1. GaAuTe3(010) surface (space group P-1), slab thickness = 12.8 Å: PET-OMat-S (machine-learned potential) surface energy 0.18 J/m²